DFT results

Crystal & Case & Functional & Result \\
\hline
aqueous [Mn(NH3)2(H2O)4]³⁺ & octahedral, quintet & ωB97M-V/SMD//B3LYP-D4 with no outer waters & Wiberg bond index between Mn and coordinated ammonia 0.45; smallest WBI between Mn and a coordinated water molecule 0.17; max. WBI(Mn–OH2) 0.30 \\
[Mn(NH₃)₆]2+ in water & high-spin octahedral, S = 5/2 & ωB97M-V/SMD//B3LYP-D4 with no outer waters & Wiberg bond index between Mn and coordinated ammonia 0.17 \\